{"formula": "LiNb3O8", "sg": "No. 63", "case": "W_Nb center, site 8f at 0 0.13 0.56", "xc": "r2SCAN with HSE06 band edges", "remark": "further charges may be stable; Its formation energy is below zero at every Fermi level, so either the crystal takes up this defect in bulk, or a competing phase that would limit it isn't listed", "0–0 transition energy for hole capture starting from charge state 0 [eV]": 3.49, "lattice reorganization energy λ (h⁺ capture, initial q = 0) [eV]": 0.66, "average phonon energy for hole capture in charge state 0 [meV]": 91, "lower bound on the HR factor for hole capture at charge 0": 7.2, "classical energy barrier for hole capture by multiphonon emission at charge 0 [eV]": 3.06, "luminescence band maximum for radiative capture of a hole by the defect with charge 0 [eV]": 2.83}
{"formula": "ordered SrSe0.2S0.8", "sg": "No. 12", "case": "Cr_Sr center, site 4i at 0.2 0 0.8", "xc": "r2SCAN+rVV10 with HSE06 band edges", "ε(+1/0) − Ev [eV]": 1.57, "Ec − ε(+1/0) [eV]": 1.72, "ε(0/-1) − Ev [eV]": 2.59, "Ec − ε(0/-1) [eV]": 0.70}
{"formula": "SrYAuSe3", "sg": "No. 62", "case": "V_Y center, in the growth that favours it most", "xc": "r2SCAN+rVV10 with HSE06 band edges", "energy of defect formation with the Fermi level at the gap centre [eV]": -0.14}
{"formula": "LiMo2SbO8", "sg": "C2/c", "case": "(20-1) surface, ending in O over half a plane of Sb and 2 O, from the bulk band edges", "xc": "r²SCAN", "VBM depth below vacuum [eV]": 7.14}
{"formula": "YBi2Cu2O4Se2(001) slab", "sg": "No. 139", "case": "outermost layer Bi, subsurface 2 O", "xc": "r²SCAN", "E_vac − EF [eV]": 2.43}
{"formula": "CaRu0.75Rh0.25O3", "sg": "Pnma", "case": "random alloy", "xc": "r²SCAN", "mean abs. μ_spin in Ru spheres [μB]": 1.22, "mean abs. μ_spin in Rh spheres [μB]": 0.19, "mean abs. μ_spin in O spheres [μB]": 0.15}
{"formula": "Sr3(BO3)As(0001) slab", "sg": "No. 194", "case": "outermost layer half a plane of As, subsurface Sr, from the bulk band edges", "xc": "HSE", "VBM depth below vacuum [eV]": 5.88}
{"formula": "Sr2.2Ba0.8V2O8", "sg": "No. 166", "case": "random solid solution", "xc": "HSE", "remark": "The cell didn't keep the structure that is given, since the atoms of one kind of site moved 0.18 Å together, so its values are those of a distorted form", "energy of the lowest conduction band near the k-point (0.38, 0, 1.13) above the valence-band top [eV]": 5.42, "bandgap to the zone-center conduction band edge [eV]": 5.62}